transition-state theory on rev-vdW-DF2//r²SCAN+rVV10 run on amorphous Si3N4, surface groups: 4.3 NH2/nm² + 4.3 NH/nm², reaction N-H* + Ru(EtCp)2 → N-Ru(EtCp)* + EtCpH (Ru(EtCp)2 = bis(ethylcyclopentadienyl)ruthenium) at a full inhibitor layer of HCOOH (bound by HCOOH + NH2* → CHO2* + NH3; 4.3 per nm²), 1.16 nm² cell, gas at 10 Pa (remark: not checked against measurements; its edge-sharing tetrahedra may be unusually reactive; one patch of a glass that a learned potential made; the slab has a lower form; with estimated vibrations) finished: kB T² d ln k/dT for the reaction from the adsorbed state at 250 °C = 2.68 eV, log10 of the rate constant from the adsorbed state in s⁻¹ at 250 °C = -12.9, log10(k_rev/s⁻¹) at 250 °C = 5.2, Arrhenius activation energy for desorption of the gaseous product at 250 °C = 1.16 eV, base-10 logarithm of the product desorption rate constant in s⁻¹ at 250 °C = 7.2, log10 γ (γ = reaction probability per collision) at 250 °C = -22.8
RPBE//r²SCAN+rVV10 run on Si(001)-(2×1) with all other surface sites capped by H, reaction SiH3CH3(g) → SiH3* + CH3* (dissociative adsorption; SiH3 goes to the Ge atom and CH3 to the Si atom) at the two atoms of one dimer (bare Si and bare Ge), 2.36 nm² cell (remark: not checked against measurements) finished: pre-reaction adsorption energy, negative when bound = 0.13 eV, product energy referenced to the separated reactants = -1.41 eV
r²SCAN+rVV10 run on coherent rutile TiO2/GeO2 multilayer with periodic (001) stacking, 2 and 2 cation planes in turn, stress-free, space group P-421m (remark: not checked against measurements) finished: Ge effective coordination number = 6, greatest distance of any Ge atom from its ideal site = 0.02 Å, greatest distance of any O atom from its ideal site = 0.05 Å
hybrid DFT (HSE06) run on Sn2Mg2Ba (space group P4/nmm), r2SCAN structure finished: ballistic conductance per unit area across the (001) plane = 0.0279 ×10¹⁵ S/m², ballistic conductance per unit area across the (100) plane = 0.193 ×10¹⁵ S/m², ballistic conductance per unit area across the (110) plane = 0.183 ×10¹⁵ S/m², ballistic conductance per unit area across the (101) plane = 0.189 ×10¹⁵ S/m², ballistic conductance per unit area across the (111) plane = 0.181 ×10¹⁵ S/m²